Crystal & Symmetry & System & Method & Remark & Result \\
\hline
InGaZnO4 in the amorphous state & - & O atom (neighbours Ga at 1.88 Å (which has 5 O), Zn at 2.10 Å (5 O), In at 2.14 Å (5 O), In at 2.35 Å (5 O); 2.62 Å from the defect) at an O vacancy (charge 0; the missing O was bonded to 3 In and 1 Zn; nearest metals Zn at 1.6 Å, In at 2.0 Å, In at 2.3 Å, In at 2.5 Å and Zn at 3.0 Å) & r2SCAN with half a core hole & such values missed their lab check; a learned potential made the glass & shift of the onset of the O K-edge absorption (relative to the same atom without the defect) -0.90 eV; shift of the centroid of the O K-edge absorption (relative to the same atom without the defect) -0.06 eV \\
gas-phase reaction PH2(NHtBu) → PH2(NH2) + Me2C=CH2 & - & - & ωB97M-V//PBE0-D3(BJ) & not checked against measurements & activation enthalpy at 298 K (one step) 296.2 kJ/mol; Gibbs energy of activation at 298 K and 1 bar (one step) 292 kJ/mol; Gibbs energy of activation at 500 K and 1 bar (one step) 289 kJ/mol; Gibbs energy of activation at 700 K and 1 bar (one step) 287 kJ/mol \\
nonpolar o-HfO2 (Pbcn) with a cation-site Si fraction of 3.12% and uncompensated vacancies on 1.56% of the O sites & - & unstressed, disorder represented by a single Hf31SiO63 quasirandom cell & DFT-r2SCAN & not checked against measurements & shortest edge of the pseudocubic cell 4.895 Å; middle edge of the pseudocubic cell 5.192 Å; longest edge of the pseudocubic cell 5.740 Å \\
freestanding ZrO2 membrane with (100) faces and 6 cation layers, derived from the polar oIII polymorph (Pca2_1) & - & polar axis along c, 1 HCl adsorbed on each surface per 26 Å² cell & r2SCAN+rVV10 & the same calculation in HSE06 missed its lab check; sensitive to the arrangement of H; the k-mesh can miss a band edge & ionisation energy (from the bulk band edge, mean of both faces) 8.44 eV \\
aqueous-phase ligand exchange between [Hf(OH)4(H2O)2] and H2O2 yielding [Hf(HO2)(OH)3(H2O)2] + H2O & - & ligand, in any protonation state: peroxide & DLPNO-CCSD(T)/CBS//B3LYP-D4 plus ωB97M-V/SMD solvation with no outer waters & not checked against measurements, and ωB97M-V/SMD's mean absolute error on binding constants is 8.1 log units & log10 of the equilibrium constant at 25 °C 1.0 \\
(11-22)[1-100] symmetric tilt grain boundary in AlB2-type TiB2 & - & - & DFT-r2SCAN & not checked against measurements & grain boundary energy 2.345 J/m²; excess volume per area 0.24 Å \\
H2O on TiN(111) covered by a full layer of O at the positions the next N atoms would take & - & adsorbed as the whole molecule, 1.08 per square nanometre & vdW-DF2 & not checked against measurements; the slab relaxes otherwise than in r2SCAN+rVV10; an idealized termination & adsorption energy (negative if bound) -0.65 eV \\
fluorinated α-Al2O3(0001), with 15.3 F per nm² & - & reaction Al* + F* + Hacnac(g) → Al(acnac)* + HF(g) (acnac = 4-iminopent-2-en-2-olate) at a top Al atom (originally bonded to 3 O and 3 F), 1.37 nm² cell & HSE06-D3(BJ)//r2SCAN+rVV10 & not checked against measurements & reaction energy of the ligand's uptake 1.49 eV \\
aqueous oxidation of the Si-Si bond of SiH2(OH)-SiH2PH2 (a cluster model of phosphorus-doped silicon) by HO2⁻ & - & 1 M etchant, +3 explicit H2O, multi-step oxidation & ωB97M-V/C-PCM//B3LYP-D4 & this method missed its lab check & Gibbs energy barrier at 25 °C (largest rise from the reactants or any minimum reached first) 27.9 kJ/mol; log10 of the Eyring rate per bond in s⁻¹ (25 °C, 1 mol/L of etchant) 7.9 \\
Ru(0001) (clean surface) & - & tetrakis(dimethylamido)titanium adsorbed on a full inhibitor layer of (dimethylamino)trimethylsilane (bound by SiMe3(NMe2) → SiC5H14N* + ½ H2; 1.9 per nm²), in-plane cell area 1.57 nm² & r2SCAN+rVV10 & - & shortest distance from the molecule's H to an inhibitor's H 2.19 Å; height of the precursor's Ti above the undisturbed layer's top heavy atom 2.7 Å; net Bader charge of the adsorbed molecule 0.01 e \\
amorphous In-Ga-Zn oxide (In:Ga:Zn = 1:2:1) & - & O atom (neighbours Ga at 1.88 Å (which has 4 O), Ga at 1.94 Å (4 O), In at 2.16 Å (5 O), Zn at 2.29 Å (4 O); 2.33 Å from the defect) at an O vacancy (charge +2; the missing O was bonded to 2 Ga and 1 Zn; nearest metals Zn at 2.2 Å, Ga at 2.3 Å, Ga at 2.3 Å, Ga at 3.0 Å and Ga at 3.2 Å) & r2SCAN ΔSCF & not checked against measurements; a learned potential made the glass; without the cell's charged background, about 0.2 eV higher per unit of positive charge & core-level O 1s binding-energy shift (relative to its element's mean in the defect-free film) 0.95 eV \\
beta-Ga2O3 & C2/m & vacancy on Ga's site, octahedral Ga site, charge -3, no free-carrier scattering, 1e20 defects/cm³ & r2SCAN + T-matrix and Boltzmann transport & this method missed its lab check on dopants that give free carriers; the defect's scattering is probably a little low; a lower structure may have been missed; this charge state may not be the stable one & mean phonon-defect scattering rate (1.5 THz) 6.8 ns⁻¹; mean phonon-defect scattering rate (2 THz) 26 ns⁻¹; mean phonon-defect scattering rate (3 THz) 120 ns⁻¹; mean phonon-defect scattering rate (4 THz) 130 ns⁻¹; mean phonon-defect scattering rate (6 THz) 150 ns⁻¹ \\
the reaction Al(CH3CH(CH2)CH3)Cl* → Al(CH3CH(CH2)CH3)* + Cl* on Al/Co-terminated CoAl(110) & - & - & rev-vdW-DF2 & - & Al-Cl distance in the transition state (breaking bond) 2.59 Å; magnitude of the transition state's imaginary frequency (rigid slab) 55 cm-1; net Bader charge on the adsorbate in the transition state 0.31 e; zero-point correction to the forward barrier 0.01 eV \\
bare WC(0001), ending in W & - & MoCl5 adsorbed on a full inhibitor layer of aniline (bound by aniline → C6H6N* + ½ H2; 3.4 per nm²), A = 0.88 nm², P = 10 Pa & transition-state theory on rev-vdW-DF2//r2SCAN+rVV10 & not checked against measurements; each molecule is taken to wait as the bound ion; the adsorbed precursor is ionized, so this holds only at about one per cell; with estimated vibrations & log10 of the equilibrium fractional coverage by the intact molecule, ignoring reactions (400 °C) 0.0 \\
two-atom system of uncharged Cs and Os in free space & - & lowest electronic state found, classical scattering, repulsive part of the potential, vs. center-of-mass energy & scalar-relativistic CCSD(T) & not checked against measurements; less sure, as one determinant describes the pair poorly & momentum-transfer cross section (at 300 eV) 3.84 Å²; momentum-transfer cross section (at 1000 eV) 2.23 Å²; momentum-transfer cross section (at 3000 eV) 1.25 Å² \\
elementary step *Ti(CH3CH(CH3)O)4 → *Ti(CH3CH(CH3)O)3 + *CH3CH(CH3)O over the Al-terminated Al3Ti (110) facet & - & - & RPBE//rev-vdW-DF2 & this method puts whole depositions too far uphill & reaction energy (each species adsorbed separately) -0.54 eV \\
α-quartz SiO2 & - & fluorine in an interstitial position neighboring a sulfur-for-oxygen substitution, defect charge of +1 & DFT-r2SCAN & such values missed their lab check & initial-state O 1s binding-energy shift from the perfect crystal (one atom 2.6 Å from the defect's centre) 1.45 eV; initial-state O 1s binding-energy shift from the perfect crystal (one atom 2.7 Å from the defect's centre, the 3rd highest in value of 3 sorts there) 0.64 eV; initial-state O 1s binding-energy shift from the perfect crystal (one atom 2.7 Å from the defect's centre, the 2nd highest in value of 3 sorts there) 0.93 eV; initial-state O 1s binding-energy shift from the perfect crystal (one atom 2.7 Å from the defect's centre, the highest in value of 3 sorts there) 1.40 eV; initial-state O 1s binding-energy shift from the perfect crystal (one atom 3.1 Å from the defect's centre, the lower in value of 2 sorts there) 0.63 eV; initial-state O 1s binding-energy shift from the perfect crystal (one atom 3.1 Å from the defect's centre, the higher in value of 2 sorts there) 1.45 eV \\
Si & Fd-3m & ordered alloy formed by replacing 1 out of every 8 Si atoms with Ge, cell formula Si7Ge, SG P-43m, charge 0, shear plane (111), shear direction [11-2], other σij = 0 & DFT-r2SCAN & - & strain energy (at 1.4% shear strain) 0.7 meV/atom; strain energy (at 3.5% shear strain) 4.5 meV/atom; strain energy (at 7% shear strain) 17.4 meV/atom; strain energy (at 10.5% shear strain) 37.9 meV/atom; strain energy (at 14% shear strain) 64.4 meV/atom; strain energy (at 17.5% shear strain) 96.0 meV/atom \\
CrB-type YGe & Cmcm & relaxed using the r2SCAN functional, c the shortest axis and b the longest & r2SCAN + Boltzmann transport with a constant mean free path & not checked against measurements & transverse orbital magnetoresistance Δρ/ρ (averaged over three axes, with field times mean free path at 100 T nm) 0.75 %; transverse orbital magnetoresistance Δρ/ρ (averaged over three axes, with field times mean free path at 1000 T nm) 30 %; longitudinal orbital magnetoresistance Δρ/ρ (averaged over three axes, with field times mean free path at 100 T nm) 0.42 %; longitudinal orbital magnetoresistance Δρ/ρ (averaged over three axes, with field times mean free path at 1000 T nm) 18 % \\
N2(ads) on NH-precovered Mo(110) with a NH areal density of 12.5 × 10^14 cm⁻² & - & slab cell with a surface area of 1.12 nm² & rev-vdW-DF2 & this method missed its lab check on clean surfaces & adsorption energy (negative if bound) -0.58 eV; change in adsorption energy from the clean surface (positive if weaker) 1.02 eV \\
Ti at the coincidence interface of Cu(111) with C-terminated 3C-SiC(-1-1-1) & - & most stable site, one solute atom per 0.72 nm², matched at 13:9 surface cells, rotated by 13.9°, SiC strained by -1.4% and -1.4% & DFT-r2SCAN & an idealized interface, with no sites tried inside the SiC & shortest Ti-C distance from the solute 2.10 Å; shortest Ti-Cu distance from the solute 2.55 Å; shortest Ti-Si distance from the solute 2.62 Å; Bader charge of the Ti solute 1.63 e; Voronoi volume of the Ti solute 11.4 Å³ \\
gas-phase reaction PH3 + H2O → PH2(OH) + H2 & - & - & transition-state theory on ωB97M-V//PBE0-D3(BJ) & not checked against measurements; the barrier from the reactants' complex may be much higher & log10 of the rate per molecule in s⁻¹ under 100 Pa of the co-reactant (200 °C) -27.0; log10 of the rate per molecule in s⁻¹ under 100 Pa of the co-reactant (300 °C) -21.7; log10 of the rate per molecule in s⁻¹ under 100 Pa of the co-reactant (400 °C) -17.9 \\
monoclinic HfO2 & - & oxygen-vacancy-assisted migration of oxygen-site sulfur, path: the lowest for long-range travel within one plane, charge +2 & DFT-r2SCAN & a rival form or path lies close; not checked against measurements & lowest principal value of the saddle's elastic dipole less the ground state's orientation average (positive if it expands the crystal) -0.6 eV; middle principal value of the saddle's elastic dipole less the ground state's orientation average (positive if it expands the crystal) 5.0 eV; highest principal value of the saddle's elastic dipole less the ground state's orientation average (positive if it expands the crystal) 11.5 eV \\
the gas-phase reaction MoF6 + NH3 → MoF5(NH2) + HF & - & - & ωB97M(2)//PBE0-D3(BJ) & not checked against measurements & reaction enthalpy at 298 K 29.1 kJ/mol \\
amorphous InGaZnO_x (In/Ga/Zn molar ratio 10/1/1) & - & O atom (bonded to 3 In; 3.83 Å from the defect) at an O vacancy holding two H (charge 0; as two H on metals; the missing O was bonded to 3 In; nearest metals In at 1.7 Å, In at 2.3 Å, In at 2.3 Å, In at 3.1 Å and In at 3.6 Å) & DFT-r2SCAN & not checked against measurements; a learned potential made the glass; with the core hole its sign may differ & initial-state O 1s binding-energy shift (relative to its element's mean in the defect-free film) 0.11 eV; initial-state O 1s binding-energy shift (relative to the same atom without the defect) 0.23 eV \\
Al & Fm-3m & freestanding 0.69 nm (111) film, slab of 3 atomic layers, ordered F adlayer (7.3 atoms/nm²) on the top surface, 300 K, transport along [10-1], projected onto atomic spheres & DFT-r2SCAN & partly reconstructed from the ideal cut & share of the ballistic conductance (on the adsorbed F) 4.7 %; share of the ballistic conductance (layer 1 from the top) 27.9 %; share of the ballistic conductance (layer 2 from the top) 33.4 %; share of the ballistic conductance (layer 3 from the top) 33.9 % \\
bond scission of adsorbed Al(C2H5)3Cl that gives Al(C2H5)2Cl* and C2H5* on the Al-terminated (110) surface of Al3Ta & - & - & harmonic transition-state theory on r2SCAN+rVV10//rev-vdW-DF2 & the same calculation in rev-vdW-DF2 missed its lab check on barriers; only an estimate, as no saddle converged & log10 of the forward rate constant in s⁻¹ (200 °C) 7.4; log10 of the forward rate constant in s⁻¹ (300 °C) 8.4; log10 of the forward rate constant in s⁻¹ (400 °C) 9.1; log10 of the backward rate constant in s⁻¹ (300 °C, per site at unit coverages) 2.7 \\
wurtzite GaN & P6_3mc & nitrogen vacancy neighboring a silicon-for-gallium substitution, spin-polarized, total moment 1 μB at charge state +1 and 0 μB at charge state 0 & DD-r2SCAN & the pair isn't bound at some charges; such values missed their lab check & emission width at 0 K (hole capture at charge 0) 0.40 eV \\
Sn(NMe2)4 adsorbed on bare Ir(111) & - & coverage 0.98 per nm², intact & rev-vdW-DF2 & partly dissociated, with a bond stretched by over 18%; at best metastable, as a reacted form is lower in r2SCAN+rVV10 & shortest bond from adsorbate N to surface Ir 2.12 Å \\
[Co(C2H6O2)(H2O)4]2+ cation in aqueous media & - & octahedral, quartet, ligand bound by 2 alcohol OH, protonated at coordinated alcohol O ×2; ligand, in any protonation state: ethylene glycol & ωB97M-V/SMD//B3LYP-D4 with 12 explicit outer waters & a structure keeps a stray imaginary mode & total intrinsic atomic orbital charge on the outer waters 0.50 e \\
gas-phase reaction cyclo[CH(SiI3)CHCHCHCH] → cyclo[CH(SiI2)CHCHCHCH] + I & - & - & a collision-limit estimate on CCSD(T)//PBE0-D3(BJ) with Lindemann falloff & not checked against measurements & log10 of an upper bound on the rate constant in s⁻¹ (300 °C, in 100 Pa of N2) -9.2 \\
As at a Si site of the [001] Σ5 (210) symmetric tilt grain boundary in C1 (CaF2-type) NiSi2 & - & 1.30 nm² per solute atom & DFT-PBEsol & not checked against measurements & segregation energy from a substitutional site in bulk NiSi2 (negative if bound) (most stable site) -0.56 eV \\